Within r2SCAN on a learned potential's paths, vacancy-mediated aluminum self-diffusion in TiMo2AlC2 (space group P6_3/mmc, no. 194) (path: the easiest) is found to have an activation barrier for hopping of 0.62 eV.